Computed values

a Si vacancy with added 2 H near the interface of SiO2 on Si0.75Ge0.25(001) strained to Si, 3.5 Å into the Si0.75Ge0.25 from interface 1 / r2SCAN meta-GGA (remark: one site in one model; shallow levels aren't counted) / equilibrium trap charge state with the Fermi level at E_v of Si0.75Ge0.25: 0.00 e / equilibrium charge state with E_F at the conduction band edge of Si0.75Ge0.25: -1 e
heavily doped AlP (F-43m) with 3.12% substitution of Al by Mg ([Mg] = 7.6×10²⁰ cm⁻³), periodic array of neutral dopants, at the undoped r2SCAN lattice, no spin-orbit coupling / r2SCAN meta-GGA (remark: not checked against measurements) / rigid-band Fermi energy measured downward from the valence band edge of the dopant-free host at matched hole density: 0.129 eV / DOS(E_F) of the pristine host under equivalent rigid-band hole doping: 8.5e+21 per eV per cm³
MgO (Fm-3m, cubic), Ti–vacancy defect pair (Ti_Mg–V_Mg), charge -1, spin 1/2, about Cs symmetry, nucleus: O with 1 Ti at 2.00 Å and 4 Mg at 2.00 to 2.11 Å, 2.0 Å from the atom with the most spin / r2SCAN on HSE06 geometries / ¹⁷O C_Q: 1.19 MHz / spin density integrated over the atom's Voronoi cell: 0.020 electrons
a-HfAl2O5, one H2 molecule, at one cell's lowest site, centred 1.88 Å from the nearest atom of the undisturbed glass, closest contact H to O 2.10 Å, at rest / r2SCAN+rVV10 (remark: a learned potential made the glass; for the intact gas, which may also react with the glass) / QTAIM charge of the molecule: -0.01 e / bond length of the molecule: 0.751 angstrom / max. atomic displ. (host atoms): 0.47 angstrom / strain energy stored in the glass: 0.26 eV
indium gallium oxide (amorphous, 3 In per 1 Ga), Ga atom (bonded to 5 O at 1.86 to 2.11 Å), defect-free, quenched sample 5 / r2SCAN with semicore states (remark: such values missed their lab check; a learned potential made the glass) / ⁷¹Ga QCC (C_Q): -13.5 MHz
RuO2 (P42/mnm), C migration by the interstitial mechanism, in the fastest direction, along [001], under 1 bar each of CH4 and H2, as if the solution stayed dilute and no compound formed / PBEsol + harmonic transition-state theory on rescaled r2SCAN geometries and vibrations (remark: not checked against measurements; run without spin, though r2SCAN would give the crystal moments; one hop wasn't confirmed by a DFT saddle, so a barrier may be higher) / log10 P (permeability in atoms/m/s, T = 100 °C): -38.8 / log10 P (permeability in atoms/m/s, T = 400 °C): -9.5 / log10 P (permeability in atoms/m/s, T = 800 °C): 4.3
α-GaN, Al–N defect pair (Al_Ga–N_i), charge +1, Cs symmetry, local vibrational mode: the 2nd highest of 6, mainly a stretch of N-Al / HSE06 at r2SCAN's lattice (remark: may lie within the host's longitudinal optical band) / ω_harm: 771 cm⁻¹
4H-SiC, Be–H defect pair (Be_Si–H_i), 4H polytype, charge 0, spin 1/2, on the quasi-cubic site of Si, about C1 symmetry, nucleus: Si with 4 C at 1.86 to 1.90 Å, 1.86 Å from the atom with the most spin / DD-PBE0 on HSE06 geometries (remark: the isotropic part lacks core polarization) / ²⁹Si isotropic hyperfine coupling constant: 15.9 MHz / b(²⁹Si) (A∥ = a + 2b): 0.26 MHz